First-principles data

1. trigonal NaBiZn2Te4 (P-3m1, no. 164): r2SCAN+rVV10 net magnetic moment μ 0.00 μB/atom
2. tetragonal Ni3BeH (P4/mmm, no. 123): DFT (r2SCAN) net magnetic moment μ 0.00 μB/atom
3. monoclinic RbOCN (Cm, no. 8): r2SCAN+rVV10 net magnetic moment μ 0.00 μB/atom
4. tetragonal Cs2PdCl4F (I4/mmm, no. 139): DFT-PBEsol net magnetic moment μ 0.00 μB/atom